Computed values

NaLaSe₂ (sodium lanthanum selenide) (P3̄m1, no. 164) was studied in DFT-LDA (remark: doubtful), where its mean electron mass equals 1.08 m_e. Within rSCAN, CaSr₃S₄ (calcium strontium sulfide) (P4/mmm, no. 123) (remark: doubtful) is found to have a mean electron mass of 0.42 m_e. Na2PbSe2O8 (R-3m) was studied in EV93, where its mean electron mass equals 0.63 m_e. NaCaSeCl (R3m, no. 160) was studied in WC, where its mean electron mass equals 0.33 m_e. Within GGA-PBEsol, MgBeZn4Se2Te4 (Cm) is found to have a mean electron mass of 0.13 m_e. ScSbS₂F₂ (Pmn2₁, no. 31) was studied in DFT-LDA, where its mean electron mass equals 1.21 m_e. Within HISS, Al4P2AsSb (Pmm2) is found to have a mean electron mass of 0.27 m_e. Within r²SCAN, ScAsS₃ (R3c, no. 161) is found to have a mean electron mass of 1.60 m_e. Fr₂PI₅ (I4mm, no. 107) was studied in GGA-PBEsol, where its mean electron mass equals 0.56 m_e. K2MgZnF6 (Fm-3m) was studied in mBJ, where its mean electron mass equals 0.64 m_e. Y₂SiMoO₈ (I4̄, no. 82) was studied in r²SCAN, where its mean electron mass equals 2.70 m_e. GaAlB₂AsP₃ (Pm, no. 6) was studied in r²SCAN, where its mean electron mass equals 0.40 m_e. Within r²SCAN, Al₃In₃SbAs₅ (Cm, no. 8) (remark: doubtful) is found to have a mean electron mass of 0.19 m_e. NaAsTe₂ (R3̄m, no. 166) was studied in r²SCAN, where its mean electron mass equals 0.13 m_e. Within rMGGAC, SbSeO (I4/mmm, no. 139) (remark: doubtful: the gap is so narrow that the bands may be inverted) is found to have a mean electron mass of 0.29 m_e. CdPb₄S₅ (cadmium lead sulfide) (Immm, no. 71) was studied in AK13, where its mean electron mass equals 0.32 m_e. Within optPBE-vdW, Cs3RbS2 (P-4m2) is found to have a mean electron mass of 0.34 m_e. AgIO3 (R3m) was studied in DFT-LDA, where its mean electron mass equals 0.55 m_e. K₂BeO₂ (potassium beryllium oxide) (I4/mmm, no. 139) was studied in r²SCAN, where its mean electron mass equals 0.51 m_e. BeZnCd₂Se₄ (beryllium zinc cadmium selenide) (P4̄2m, no. 111) was studied in r²SCAN, where its mean electron mass equals 0.14 m_e. Within GGA-PBEsol, SrPtAs₂O₈ (C2/m, no. 12) (remark: doubtful) is found to have a mean electron mass of 1.52 m_e. Cs₂SrSn₂S₄ (cesium strontium tin sulfide) (C2/m, no. 12) was studied in TASK, where its mean electron mass equals 0.51 m_e. LiCd₂InTe₃Se (Cm, no. 8) was studied in r²SCAN, where its mean electron mass equals 0.16 m_e. Within BEEF-vdW, SiSTe (P21/c) is found to have a mean electron mass of 0.67 m_e.